vdW-DF2 run on Hf3GeSn2 [P3m1] finished: density of states within about 0.4 eV of the Fermi level = 0.925 states/eV per atom